First-principles data

compound & space group & theory & magnetic moment per atom [μB per atom] \\
\hline
Li$_{3}$BaCuSe$_{3}$ & Pmma, #51 & r²SCAN+rVV10 & 0.00 \\
Li$_{2}$Fe$_{5}$S$_{8}$ & I$\bar{4}$m2, #119 & r²SCAN & 0.27 \\